At the r2SCAN+rVV10 level, the reaction SbH* → Sb* + H* (decomposition of an adsorbed fragment; the group's H moves to a surface Ge atom that is two bonds from its site) bridging the two atoms of one dimer (Ge and Ge) on otherwise clean Ge(001)-2×1 (2.56 nm² cell) shows a H-Ge distance at the transition state (a bond that the reaction forms) of 1.65 Å, a Sb-H distance at the transition state (a bond that the reaction breaks) of 2.50 Å and a lower bound on the transition state's imaginary frequency of 459 cm-1.